F2 O1 Se1 (P1), 1 GPa
functional: r2SCAN+D3(BJ)
remark: without LO-TO splitting
ω_max(Γ): 1009 1/cm

O5 Pb1 Sr1 Zr1 (P-1), lattice parameters set to CaZrPbO5 values
functional: DFT (PBEsol)
remark: without LO-TO splitting
ω_max(Γ): 738 1/cm